compound, symmetry, case, functional, orientationally averaged effective hole mass (harmonic average) [mₑ]
HfSi₃O₈, #143, -, RPBE, 1.520
CdZnTe₂, #156, +2% biaxial (0001) strain at constant perpendicular cell length, GLLB-SC, 0.221